Relaxed structures from a DFT study of Se on Si's site near the interface of pseudomorphic Si0.75Ge0.25 on Si(001)

They can include metastable forms and reference structures, such as a clean host or a free molecule. Learned potentials proposed many of the starting structures, and made any amorphous part.

A periodic cell (Ge60SeSi419), relaxed in HSE06:
480
Lattice="12.174 12.174 0 -12.174 12.174 0 0 0 32.9198" pbc="T T T"
Si -0.61 1.855 0.689
Ge -1.83 5.475 0.711
Si 1.83 6.684 0.706
Si -6.706 7.926 0.703
Si 5.469 7.926 0.703
Ge -3.053 9.135 0.711
Ge 9.12 9.135 0.711
Ge 0.631 10.307 0.687
Si -7.905 11.565 0.712
Si 4.271 11.565 0.712
Si -4.26 12.773 0.683
Si 7.914 12.773 0.684
Si -0.61 14.029 0.689
Si -9.137 15.205 0.708
Si 3.038 15.205 0.708
Si -5.495 16.462 0.686
Si 6.679 16.462 0.685
Ge -1.831 17.647 0.711
Si 1.83 18.857 0.705
Ge 0.63 22.481 0.688
Ge 0.013 0.025 2.085
Si -1.204 3.633 2.102
Si 2.405 4.849 2.057
Si -6.068 6.11 2.051
Si 6.106 6.11 2.05
Si -2.422 7.31 2.118
Si 1.232 8.478 2.106
Si -7.319 9.738 2.083
Si 4.857 9.739 2.084
Si -3.704 10.979 2.084
Si 8.47 10.979 2.085
Ge 0.014 12.199 2.083
Si -8.515 13.388 2.077
Si 3.662 13.389 2.075
Ge -4.864 14.617 2.079
Ge 7.31 14.618 2.079
Si -1.204 15.805 2.103
Si 2.406 17.023 2.057
Si -2.423 19.482 2.116
Si 1.231 20.65 2.105
Ge 4.249 5.496 3.435
Si -4.263 6.71 3.433
Ge 4.249 17.67 3.436
Si -4.263 18.884 3.433
Si -3.009 3.031 3.473
Si 0.603 4.275 3.458
Si -0.592 7.893 3.474
Si -9.134 9.134 3.463
Si 3.04 9.136 3.463
Si -5.507 10.353 3.455
Si 6.669 10.353 3.459
Ge -1.869 11.568 3.493
Ge 10.305 11.568 3.496
Si -10.309 12.784 3.466
Si 1.868 12.783 3.461
Si -6.705 13.968 3.458
Si 5.47 13.97 3.459
Si -3.009 15.202 3.475
Si 0.604 16.448 3.457
Si -0.592 20.064 3.472
Si 3.61 7.319 4.837
Si -4.882 8.517 4.783
Si 7.295 8.516 4.786
Si -1.2 9.708 4.824
Si -9.707 10.972 4.821
Si 2.468 10.975 4.82
Si -6.086 12.175 4.835
Si 6.089 12.178 4.837
Si 3.61 19.492 4.839
Si -1.201 21.878 4.822
Ge 1.209 2.434 4.868
Ge -3.641 4.879 4.852
Si 0.005 6.076 4.855
Si -2.453 13.418 4.892
Si 9.72 13.421 4.891
Ge 1.213 14.606 4.865
Ge -7.305 15.798 4.874
Ge 4.87 15.799 4.876
Ge -3.64 17.052 4.851
Si 0.005 18.25 4.854
Si 1.823 6.681 6.222
Ge -6.694 7.882 6.203
Ge 5.48 7.882 6.202
Ge -3.042 9.079 6.196
Ge 0.62 10.369 6.219
Si -7.912 11.615 6.197
Si 4.261 11.619 6.197
Si -4.287 12.813 6.219
Si 7.888 12.82 6.219
Si 1.822 18.854 6.224
Ge -3.039 21.251 6.2
Ge 0.618 22.537 6.217
Si -0.641 1.825 6.271
Si 3.031 3.048 6.284
Si -1.79 5.463 6.251
Si -0.636 13.997 6.267
Si 3.03 15.222 6.286
Si -5.466 16.424 6.261
Si 6.709 16.426 6.264
Si -1.789 17.636 6.251
Si -0.004 0.021 7.637
Si -1.215 3.65 7.64
Si 2.429 4.877 7.621
Si -2.457 7.247 7.613
Si 1.206 8.498 7.577
Ge -7.292 9.786 7.598
Ge 4.883 9.789 7.593
Ge -3.633 10.975 7.611
Ge 8.544 10.981 7.606
Si 0.001 12.202 7.643
Si -8.518 13.395 7.615
Si 3.657 13.399 7.62
Si -4.868 14.611 7.614
Si 7.304 14.614 7.622
Si -1.208 15.821 7.632
Si 2.429 17.051 7.624
Si -6.094 18.223 7.623
Si 6.08 18.224 7.625
Si -2.452 19.418 7.619
Si 1.207 20.669 7.581
Si 0.616 4.266 9
Si 4.262 5.442 8.987
Si -4.27 6.646 8.975
Ge -0.626 7.917 8.994
Ge 3.004 9.146 8.993
Si -5.462 10.354 9
Si 6.714 10.363 8.992
Si -1.796 11.574 9.024
Si 10.377 11.574 9.026
Si -10.344 12.795 8.977
Si 1.835 12.804 8.991
Si -6.695 14.024 8.971
Si 5.477 14.029 8.981
Si -3.04 15.197 8.983
Si 9.126 15.203 8.999
Si 0.615 16.439 9.002
Si 4.262 17.616 8.988
Si -4.272 18.818 8.974
Ge -0.62 20.087 9.005
Ge 3.005 21.315 9
Si 1.249 2.442 10.345
Si -3.677 17.01 10.341
Si -3.689 4.842 10.355
Si 0.019 6.076 10.377
Ge 3.658 7.271 10.402
Ge -4.858 8.501 10.378
Ge 7.321 8.51 10.366
Si -1.222 9.761 10.411
Si -9.802 10.985 10.371
Si 2.375 10.985 10.374
Ge -6.056 12.202 10.376
Ge 6.119 12.202 10.378
Si -2.44 13.386 10.364
Si 9.732 13.385 10.37
Si 1.255 14.627 10.359
Si -7.305 15.812 10.373
Si 4.866 15.819 10.383
Si 0.027 18.247 10.387
Ge 3.659 19.44 10.409
Si -1.222 21.935 10.415
Ge -0.581 1.796 11.748
Ge -1.854 5.51 11.738
Ge -0.582 13.968 11.746
Si -9.128 15.201 11.733
Si -5.47 16.405 11.727
Ge -1.857 17.681 11.738
Si 1.797 6.691 11.774
Si -6.674 7.87 11.798
Si 5.498 7.89 11.778
Si -3.036 9.161 11.781
Si 9.134 9.161 11.783
Si 0.606 10.341 11.77
Ge -7.953 11.574 11.76
Ge 4.22 11.579 11.764
Si -4.218 12.8 11.786
Si 7.952 12.803 11.792
Si 3.045 15.229 11.761
Si 6.686 16.43 11.755
Si 1.809 18.844 11.796
Si 0.608 22.514 11.771
Si 2.3 4.807 13.031
Si -5.922 18.272 13.042
Si -2.48 7.338 13.144
Si 1.237 8.525 13.125
Si -8.569 13.409 13.145
Si -4.843 14.625 13.125
Si 7.315 14.627 13.129
Si -2.473 19.514 13.143
Si 1.246 20.699 13.125
Ge -1.23 3.655 13.18
Ge -7.292 9.711 13.187
Ge 4.882 9.712 13.187
Si -3.643 10.971 13.155
Si 8.53 10.972 13.157
Si 0.01 12.132 13.165
Si 3.605 13.415 13.151
Ge -1.215 15.832 13.178
Si 2.449 17.037 13.153
Si 6.095 18.234 13.162
Si 0.008 24.305 13.165
Si 0.629 4.25 14.537
Se 4.264 5.483 14.534
Si -4.27 6.703 14.532
Ge -0.622 7.946 14.514
Si 3.016 9.112 14.55
Si -1.821 11.555 14.518
Si 10.352 11.556 14.524
Si -10.349 12.742 14.521
Si 1.824 12.748 14.521
Ge -6.695 13.997 14.511
Ge 5.471 14.003 14.529
Si -3.079 15.247 14.542
Si 9.078 15.245 14.545
Si 0.649 16.432 14.528
Si 4.263 17.651 14.531
Si -4.248 18.881 14.545
Ge -0.612 20.125 14.514
Si -5.439 10.358 14.553
Si 6.734 10.359 14.557
Si 3.021 21.278 14.556
Ge 1.224 2.41 15.924
Si -3.667 4.89 15.913
Ge 0.013 6.072 15.937
Si -4.861 8.524 15.907
Si 7.319 8.526 15.912
Si -1.231 9.773 15.928
Si -9.744 10.939 15.905
Si 2.431 10.94 15.906
Si -6.09 12.153 15.927
Si 6.084 12.152 15.928
Ge -2.455 13.394 15.913
Ge 9.713 13.395 15.915
Ge 1.23 14.592 15.924
Si 4.872 15.856 15.926
Si -3.653 17.063 15.915
Ge 0.022 18.249 15.933
Si 3.658 19.468 15.91
Si -1.228 21.948 15.93
Si -7.26 15.745 16.028
Si 3.612 7.432 16.051
Si -0.623 1.827 17.323
Si 3.052 3.052 17.322
Si -1.856 5.467 17.302
Si 1.833 6.699 17.344
Si -6.692 7.921 17.268
Si 5.509 7.932 17.298
Si -3.047 9.132 17.282
Si 9.132 9.133 17.287
Si 0.605 10.355 17.279
Si -7.925 11.559 17.273
Si 4.252 11.551 17.274
Si -4.297 12.774 17.307
Si 7.877 12.769 17.311
Si -0.617 14.003 17.32
Si 3.078 15.227 17.305
Si -5.453 16.462 17.302
Si 6.695 16.45 17.284
Si -1.844 17.641 17.302
Si 1.866 18.877 17.313
Si 0.606 22.533 17.281
Si -6.088 6.1 18.645
Si -2.439 7.31 18.65
Si -7.308 9.74 18.64
Si 3.663 13.384 18.646
Si 7.295 14.617 18.648
Si -2.435 19.48 18.648
Si 1.223 20.707 18.647
Si -1.228 3.656 18.666
Si 2.437 4.869 18.68
Si 6.094 6.102 18.658
Si 1.209 8.539 18.66
Si 4.872 9.746 18.654
Si 8.514 10.95 18.659
Si -3.662 10.951 18.654
Si -0.001 12.171 18.657
Si 12.172 12.172 18.66
Si -8.515 13.384 18.651
Si -4.873 14.615 18.654
Si -1.225 15.827 18.668
Si 2.445 17.043 18.665
Si 0.601 4.265 20.024
Si 4.269 5.485 20.023
Si -4.264 6.703 20.01
Si -0.618 7.919 20.017
Si -9.13 9.138 20.011
Si 3.045 9.134 20.011
Si -5.487 10.346 20.011
Si 6.694 10.352 20.026
Si -1.831 11.562 20.011
Si 10.343 11.561 20.015
Si -10.349 12.785 20.015
Si 1.83 12.785 20.008
Si -6.697 14.005 20.013
Si 5.479 14 20.015
Si -3.046 15.215 20.024
Si 9.12 15.215 20.018
Si 0.609 16.439 20.015
Si 4.269 17.658 20.018
Si -4.256 18.879 20.02
Si -0.604 20.088 20.006
Si 1.214 2.436 21.376
Si -3.658 4.874 21.37
Si -0.004 6.094 21.377
Si 3.651 7.311 21.376
Si -4.875 8.524 21.374
Si 7.302 8.525 21.381
Si -1.227 9.741 21.378
Si -9.738 10.96 21.375
Si 2.438 10.96 21.372
Si -6.087 12.176 21.37
Si 6.091 12.18 21.38
Si -2.435 13.387 21.376
Si 9.735 13.389 21.374
Si 1.218 14.609 21.369
Si -7.303 15.829 21.377
Si 4.871 15.828 21.374
Si -3.653 17.046 21.375
Si 0.002 18.265 21.371
Si 3.651 19.484 21.372
Si -1.218 21.91 21.371
Si -0.613 1.826 22.732
Si 3.04 3.049 22.733
Si -1.831 5.481 22.731
Si 1.824 6.7 22.733
Si -6.699 7.916 22.734
Si 5.477 7.915 22.736
Si -3.05 9.134 22.737
Si 9.131 9.131 22.735
Si 0.607 10.351 22.729
Si -7.913 11.571 22.732
Si 4.261 11.57 22.733
Si -4.262 12.78 22.734
Si 7.915 12.784 22.74
Si -0.607 13.999 22.731
Si 3.042 15.221 22.73
Si -5.477 16.437 22.736
Si 6.695 16.436 22.734
Si -1.825 17.654 22.731
Si 1.826 18.874 22.732
Si 0.607 22.523 22.731
Si -0.003 0.001 24.091
Si -1.22 3.654 24.091
Si 2.432 4.873 24.092
Si -6.089 6.089 24.092
Si 6.086 6.088 24.094
Si -2.438 7.305 24.092
Si 1.215 8.526 24.091
Si -7.306 9.743 24.091
Si 4.869 9.743 24.092
Si -3.656 10.958 24.098
Si 8.523 10.957 24.096
Si 0 12.175 24.092
Si -8.524 13.396 24.091
Si 3.651 13.395 24.091
Si -4.869 14.608 24.092
Si 7.306 14.611 24.095
Si -1.217 15.827 24.09
Si 2.433 17.046 24.09
Si -2.435 19.478 24.093
Si 1.215 20.698 24.093
Si -9.132 9.135 25.449
Si 3.042 9.135 25.45
Si -10.35 12.787 25.45
Si -6.697 14.001 25.45
Si 5.478 14.001 25.45
Si 4.259 17.653 25.45
Si -3.043 3.044 25.455
Si 0.606 4.265 25.451
Si 4.259 5.479 25.451
Si -4.262 6.695 25.452
Si -0.611 7.915 25.451
Si -5.482 10.349 25.454
Si 6.695 10.348 25.453
Si -1.827 11.568 25.453
Si 10.348 11.568 25.456
Si 1.826 12.786 25.451
Si -3.043 15.216 25.451
Si 0.608 16.437 25.451
Si -4.26 18.868 25.452
Si -0.61 20.088 25.453
Si 1.216 2.439 26.811
Si -3.655 4.868 26.813
Si -0.003 6.09 26.812
Si 3.65 7.307 26.806
Si -4.87 8.522 26.81
Si 7.306 8.521 26.81
Si -1.218 9.741 26.811
Si -9.74 10.961 26.808
Si 2.435 10.961 26.809
Si -6.092 12.175 26.811
Si 6.085 12.174 26.81
Si -2.435 13.393 26.814
Si 9.739 13.394 26.816
Si 1.217 14.613 26.811
Si -7.306 15.826 26.808
Si 4.868 15.826 26.808
Si -3.655 17.04 26.811
Si -0.002 18.262 26.812
Si 3.65 19.481 26.806
Si -1.217 21.914 26.813
Si -0.608 1.831 28.174
Si 3.044 3.046 28.169
Si -1.83 5.476 28.171
Si 1.826 6.7 28.168
Si -6.697 7.911 28.164
Si 5.478 7.91 28.164
Si -3.045 9.133 28.171
Si 9.13 9.133 28.171
Si 0.611 10.35 28.168
Si -7.917 11.568 28.172
Si 4.259 11.567 28.172
Si -4.266 12.783 28.17
Si 7.909 12.783 28.17
Si -0.607 14.005 28.173
Si 3.045 15.22 28.169
Si -5.483 16.432 28.17
Si 6.691 16.432 28.171
Si -1.83 17.648 28.17
Si 1.827 18.873 28.168
Si 0.611 22.524 28.169
Si 0.004 0.003 29.527
Si -1.218 3.655 29.538
Si 2.436 4.874 29.526
Si 6.078 6.084 29.526
Si -2.441 7.302 29.525
Si 1.221 8.526 29.527
Si -7.303 9.736 29.521
Si 4.872 9.735 29.521
Si -3.654 10.96 29.531
Si 8.52 10.96 29.531
Si 0.005 12.176 29.527
Si -8.523 13.396 29.533
Si 3.652 13.396 29.532
Si -4.877 14.606 29.532
Si 7.298 14.606 29.532
Si -1.218 15.827 29.538
Si 2.437 17.048 29.526
Si 6.078 18.258 29.526
Si -2.441 19.475 29.524
Si 1.221 20.699 29.528
Si 0.616 4.266 30.89
Si 4.255 5.48 30.897
Si -4.273 6.697 30.881
Si -0.61 7.909 30.875
Si -9.12 9.125 30.887
Si 3.054 9.125 30.887
Si -5.484 10.35 30.886
Si 6.691 10.349 30.886
Si -1.823 11.574 30.883
Si 10.351 11.574 30.884
Si -10.347 12.784 30.892
Si 1.828 12.784 30.892
Si -6.701 14.001 30.9
Si 5.474 14.001 30.9
Si -3.051 15.213 30.89
Si 9.124 15.214 30.891
Si 0.616 16.439 30.889
Si 4.255 17.654 30.896
Si -4.273 18.87 30.881
Si -0.611 20.082 30.875
Si -3.68 4.867 32.234
Si 0.02 6.099 32.242
Si -4.901 8.515 32.239
Si 7.274 8.515 32.239
Si -1.221 9.735 32.216
Si -9.7 10.961 32.236
Si 2.476 10.96 32.237
Si -3.681 17.04 32.234
Si 0.02 18.271 32.242
Si -1.221 21.909 32.217
Si 1.22 2.438 32.252
Si 3.65 7.304 32.264
Si -6.089 12.171 32.255
Si 6.087 12.171 32.255
Si -2.432 13.392 32.256
Si 9.742 13.393 32.257
Si 1.22 14.612 32.252
Si -7.319 15.828 32.261
Si 4.856 15.828 32.261
Si 3.649 19.478 32.264
